Formula, Symmetry, Case, observed, Method, Formation energy [eV/atom]
rhombohedral BiK2O6Ru, #148, -, -, r²SCAN, -1.32
cubic O4Pt3, #223, -, O4Pt3 (phase not stated): formation enthalpy = -39 kcal/mol (298 K), GGA-PBEsol, -0.52
rhombohedral Co2Fe3La2Ni12, #166, -, -, r²SCAN, -0.14
tetragonal Ba2CuO7Si2, #113, -, -, r²SCAN, -2.81
Mn2GaN4, Fd-3m, -, -, r²SCAN, -0.37
tetragonal H8ScTc, #82, no spin, -, r²SCAN, -0.20
tetragonal GaMnY, #129, -, -, r²SCAN, -0.52
orthorhombic Te, #65, -, "Te (amorphous): formation enthalpy = 0.117 eV/atom (298 K, amorphous precipitate)", GGA-PBE, 0.10